Formula, Symmetry, System, Method, Remark, Result
beta-stannous selenide(111), "Cmcm, no. 63", terminated by SnSe over SnSe, r2SCAN+rVV10, -, displacement of surface selenium atoms away from the middle of the slab -0.01 Å; displacement of surface tin atoms away from the middle of the slab -0.15 Å
Sr2(NO3)(OH)3, P-62m, interstitial Li, r2SCAN with HSE06 band edges, -, number of unpaired spins in charge state +1 0.00; number of unpaired spins in charge state 0 1; number of unpaired spins in charge state -1 0.00
α-aluminum(III) oxide, "R-3c, no. 167", Mg_Al–V_O center, HSE, -, pairing energy for (Mg_Al–V_O)• formed from Mg_Al′ + V_O•• (isolated defects minus complex) 1.24 eV; pairing energy for (Mg_Al–V_O)× formed from Mg_Al′ + V_O• (isolated defects minus complex) 0.79 eV; pairing energy for (Mg_Al–V_O)′ formed from Mg_Al′ + V_O× (isolated defects minus complex) 0.19 eV
Ge0.625Pb0.375Se, "Pnma, no. 62", random substitutional alloy, r2SCAN+rVV10, -, atomic volume 25.8 Å³/atom
zincblende gallium monoarsenide, "F-43m, no. 216", Be_Ga–O_As center, r²SCAN, the host may rearrange around Be_Ga–O_As(-2), (0/-2) CTL above the VBM 0.93 eV
SrLuCuS3, "Cmcm, no. 63", "V_S, crystallographic site 8f, atomic coordinates (0, 0.37, 0.56)", r2SCAN with HSE06 band edges, further charges may be stable, FWHM at room temperature of the luminescence from electron capture by a centre of charge +2 0.45 eV
C3H12Li2N6O7S(100), "C2/c, no. 15", "terminated by H over O, from the bulk band edges", r2SCAN+rVV10, -, electron affinity (EA) 0.62 eV
Zn0.375Mg0.625GeAs2, I-42d, random alloy, HSE, -, theoretical band gap with SOC 1.22 eV; theoretical band-gap bowing 0.23 eV
MnNb3Se6(0001), "P6322, no. 182", terminated by half a layer of Mn over 3 Se, r²SCAN, -, WF 3.99 eV
La2MoO6, "I41/acd, no. 142", La_i, r2SCAN with HSE06 band edges, -, free-to-bound emission linewidth at room temperature (hole capture in charge state +2) 0.44 eV
GaAl7O12, "R-3, no. 148", Ga_i, r2SCAN with HSE06 band edges, -, "ZPL position for hole capture by a center of charge -1 5.42 eV; lattice reorganization energy λ (h⁺ capture, initial q = -1) 1.09 eV; mean phonon energy E_ph for capture of a hole by the -1 charge state 75 meV; HR factor S, lower limit (h⁺ capture, charge state -1) 14.5; classical barrier for nonradiative hole capture in charge state -1 4.33 eV; emission peak energy for radiative hole capture in charge state -1 4.34 eV"
C10H12CdN4O4, "P-1, no. 2", "S_O, Wyck. 2i, x/a = 0.13, y/b = 0.29, z/c = 0.89", r2SCAN+rVV10 with HSE06 band edges, further charges may be stable, (+1/0) CTL above the VBM 1.10 eV; (+1/0) CTL below the CBM 3.83 eV